Calculated properties

| crystal | symmetry | method | volume [Å³ per atom] |
|---|---|---|---|
| monoclinic GaIn₂NaBr₄ | P2/m, no. 10 | LDA | 29 |
| monoclinic K₂GeSeTe | P2₁/m, no. 11 | LDA | 33 |
| hexagonal Zn₃Cu₂La | P6/mmm, no. 191 | SOGGA | 16 |
| tetragonal Al₂ZnSiN₄ | I4̄2m, no. 121 | r²SCAN+SOC | 10 |